orthorhombic Hf0.5Zr0.5O2(100) on amorphous SiO2, Hf atom (bonded to 6 O at 1.97 to 2.70 Å and 1 N at 2.05 Å; bonded to the added N; 1.3 Å into the orthorhombic Hf0.5Zr0.5O2 from the interface) at an O vacancy with added N (charge -1; 0.3 Å into the orthorhombic Hf0.5Zr0.5O2 from the interface) in a stack / HSE06 ΔSCF (remark: atoms' shifts narrowly missed their lab check; one small model of the interface; the alloy is an ordered stand-in; the frozen core made Hf's shifts 21% too large in test molecules) / defect-induced shift in the Hf 4f binding energy of the same atom: -0.79 eV
HfZrO₄ (HZO) (No. 7), vacancy on the hafnium sublattice neighboring tantalum on the hafnium site, polar orthorhombic phase, Hf and Zr in alternate (001) planes, charge -1, atom: Hf with 6 O at 2.01 to 2.22 Å, 3.9 Å from the defect / HSE06 ΔSCF on r2SCAN geometries (remark: such values missed their lab check, which had only other elements; the frozen core may make Hf's shifts 10 to 20% too large) / Hf 4f XPS chemical shift relative to the defect-free host: -0.01 eV
baddeleyite-type hafnium oxide, technetium on the hafnium site, charge +3, atom: Hf with 7 O at 2.03 to 2.32 Å, 4.0 Å from the defect / r2SCAN ΔSCF (remark: such values missed their lab check, which had only other elements; the frozen core may make Hf's shifts 10 to 20% too large) / Hf 4f XPS chemical shift relative to the defect-free host: 0.77 eV / initial-state contribution to the Hf 4f core-level shift relative to the perfect crystal: 0.79 eV / screening contribution to the Hf 4f binding-energy shift with respect to the pristine crystal: -0.02 eV
monoclinic-phase (001) HfO₂ on top of a-SiO₂, Hf atom (bonded to 5 O at 1.96 to 2.40 Å; 1.8 Å from the defect's centre; 1.3 Å into the monoclinic HfO2 from the interface) at an O vacancy (charge -2; 2.5 Å into the monoclinic HfO2 from the interface) in a stack / HSE06 ΔSCF (remark: atoms' shifts narrowly missed their lab check; one small model of the interface; the frozen core made Hf's shifts 21% too large in test molecules) / defect-induced shift in the Hf 4f binding energy of the same atom: -2.64 eV
w-aluminum nitride, hydrogen at an interstitial site neighboring hafnium on the aluminum site, charge 0, atom: Hf with 1 H at 1.85 Å and 4 N at 2.04 to 2.11 Å, part of the defect / PBEsol ΔSCF on r2SCAN geometries (remark: such values missed their lab check, which had only other elements; the frozen core may make Hf's shifts 10 to 20% too large) / Hf 4f BE shift referenced to the hafnium-on-aluminum defect with charge +1: -0.87 eV
amorphous HfO2 on amorphous InGaZn4O7, Hf atom (bonded to 6 O at 2.01 to 2.24 Å; 2.5 Å from the defect's centre; 4.3 Å into the amorphous HfO2 from the interface) at an O vacancy (charge +2; 3.1 Å into the amorphous HfO2 from the interface) in a stack / r2SCAN ΔSCF on HSE06 geometries (remark: atoms' shifts narrowly missed their lab check; one small model of the interface; includes a wider rearrangement of the stack; the frozen core made Hf's shifts 21% too large in test molecules) / defect-induced shift in the Hf 4f binding energy of the same atom: -0.09 eV
a-HfO₂ on a-In₃GaZn₂O₈, Hf atom (bonded to 5 O at 1.96 to 2.07 Å; 2.3 Å from the defect's centre; 2.1 Å into the amorphous HfO2 from the interface) at an O vacancy with added 2 H (charge +4; at the interface) in a stack / PBEsol ΔSCF on HSE06 geometries (remark: atoms' shifts narrowly missed their lab check; one small model of the interface; includes a wider rearrangement of the stack; the passivant doesn't stay bonded at the defect; the frozen core made Hf's shifts 21% too large in test molecules) / Hf 4f CLS vs. mean BE inside defect-free a-HfO₂: 0.84 eV / hafnium 4f chemical shift excluding final-state screening, referred to the average photoemission line inside the amorphous HfO₂ film without the defect: 0.81 eV / screening contribution to the Hf 4f binding-energy shift with respect to the average inside the a-HfO₂ without the defect: 0.03 eV
a-HfO₂ on a-InGaZnO₄, Hf atom (bonded to 6 O at 2.02 to 2.35 Å; bonded to the added O; 0.5 Å into the amorphous HfO2 from the interface) at interstitial O (charge 0; 0.5 Å into the amorphous HfO2 from the interface) in a stack / HSE06 ΔSCF (remark: atoms' shifts narrowly missed their lab check; one small model of the interface; the frozen core made Hf's shifts 21% too large in test molecules) / defect-induced shift in the Hf 4f binding energy of the same atom: -0.09 eV